Computed values

With DFT (r2SCAN), we obtain for the N_{i}–N_{i} pair in baddeleyite-type HfO2 (q = -2, 3-coordinate O site, point group C1) a N-N bond distance at the defect site of 1.234 Å and a total spin magnetic moment of 0 Bohr magnetons.